Computed values

[DFT-r2SCAN] (101) ThCr2Si2-type SrRh₂As₂ surface, terminated by As over Rh: work function Φ = 4.25 eV
[DFT-r2SCAN] Ca4Ir8As7 in P21/m, (10-1) surface, ending in As over Ir, Ca, CaIr2As, As, Ir, Ir, As, CaIr2As, Ca, Ir, As and CaIr: work function Φ = 3.81 eV
[DFT-r2SCAN] Ca₅Pd₂Au intermetallic in I4/mcm, No. 140, (110)-oriented surface, terminated by Ca₄Pd₂ over Pd: work function Φ = 2.89 eV
[DFT-r2SCAN] Sc4IrCu2Al in R-3m, (10-11) surface, ending in Sc over Cu, Sc and Ir: work function Φ = 3.20 eV
[DFT-r2SCAN] CoNi₇ intermetallic in P6̄m2, No. 187, (0001)-oriented surface, terminated by 4 Ni over CoNi₃: work function Φ = 4.92 eV
[DFT-r2SCAN] La3Si2 in P4/mbm, (001) surface, ending in LaSi2 over 2 La: work function Φ = 2.77 eV
[DFT-r2SCAN] (110) spinel-type Fe₂AlO₄ surface, terminated by FeO₂ over FeAlO₂: work function Φ = 5.40 eV
[DFT-r2SCAN] MgZr₂Ag intermetallic in P4mm, No. 99, (101)-oriented surface, terminated by a half layer of Zr over Zr and Mg: work function Φ = 3.50 eV
[DFT-r2SCAN] ScNb₂Al₄ intermetallic in I4/mmm, No. 139, (101)-oriented surface, terminated by a half layer of Sc over Nb: work function Φ = 3.52 eV
[DFT-r2SCAN] CsCl-type LaZn in Pm-3m, (111) surface, ending in half a plane of Zn over La: work function Φ = 2.89 eV
[DFT-r2SCAN] (010) triclinic Mn₄Al₁₁ surface, terminated by Mn over Al: work function Φ = 4.12 eV
[DFT-r2SCAN] Y₁₂Ni₆Pb intermetallic in Im3̄, No. 204, (211)-oriented surface, terminated by Y over a half layer of Y and Ni: work function Φ = 3.05 eV
[DFT-r2SCAN] Ca₂PdPt₃Ge₄ (calcium palladium platinum germanide) in P4̄m2, No. 115, (001)-oriented surface, terminated by Ca over Pt: work function Φ = 2.24 eV
[r2SCAN+rVV10] (110) half-Heusler CaAuBi surface, terminated by CaAuBi over CaAuBi: work function Φ = 3.44 eV
[DFT-r2SCAN] SrMg₄Pd intermetallic in Pmma, No. 51, (101)-oriented surface, terminated by a half layer of Mg over Sr: work function Φ = 3.04 eV
[DFT-r2SCAN] Nb₂Co₇ intermetallic in Fmmm, No. 69, (111)-oriented surface, terminated by 4 Co over Co: work function Φ = 4.64 eV